DFT results

According to PBEsol on HSE06 geometries, $\mathrm{B_{N}}$-$\mathrm{Be_{B}}$ in h-BN (at the measured lattice, charge 0, spin 1/2, about Cs symmetry, nucleus: N with 3 B at 1.45 Å, 3.3 Å from the atom with the most spin) has a ¹⁴N Fermi contact hyperfine constant of 2.20 MHz, an axial part b of the ¹⁴N hyperfine interaction (A∥ = a$_{iso}$ + 2b) of 0.70 MHz, a ¹⁴N nuclear quadrupole coupling constant of 0.20 MHz and a site spin magnetisation (Voronoi-cell integration) of 0.014 electrons. According to DFT-HSE06, $\mathrm{Fe_{Ga}}$-$\mathrm{P_{N}}$ in wurtzite GaN (charge -1, spin 2, about Cs symmetry, nucleus: N with 4 Ga at 1.95 to 1.98 Å, 2.79 Å from the atom with the most spin) has a ¹⁴N Fermi contact hyperfine constant of 3.56 MHz, an axial part b of the ¹⁴N hyperfine interaction (A∥ = a$_{iso}$ + 2b) of 0.41 MHz, a ¹⁴N nuclear quadrupole coupling constant of 0.12 MHz, an EFG asymmetry parameter η of 0.85, a site spin magnetisation (Voronoi-cell integration) of 0.026 electrons and a l = 0 projected spin population in the atom's PAW sphere of 0.005 electrons. According to r2SCAN on HSE06 geometries, $\mathrm{B_{Al}}$-$\mathrm{Sc_{Al}}$ in wurtzite AlN in P6$_3$mc (charge -1, spin 1/2, about C1 symmetry, nucleus: N with 4 Al at 1.89 to 1.94 Å and 1 Sc at 2.86 Å, 2.86 Å from the atom with the most spin) (remark: in a test radical the isotropic part was over 25% off the all-electron value) has a ¹⁴N Fermi contact hyperfine constant of 26.4 MHz and an axial part b of the ¹⁴N hyperfine interaction (A∥ = a$_{iso}$ + 2b) of 1.16 MHz. At the PBEsol on HSE06 geometries level, interstitial Ir in β-Si3N4 in P63/m (charge -2, spin 1/2, about C3h symmetry, nucleus: N with 3 Si at 1.71 to 1.78 Å, 2.98 Å from the atom with the most spin, mean of 6 alike) (remark: this charge is never the stable one) shows a ¹⁴N Fermi contact hyperfine constant of 4.77 MHz, an axial part b of the ¹⁴N hyperfine interaction (A∥ = a$_{iso}$ + 2b) of 1.71 MHz, a ¹⁴N nuclear quadrupole coupling constant of -1.98 MHz and a site spin magnetisation (Voronoi-cell integration) of 0.036 electrons.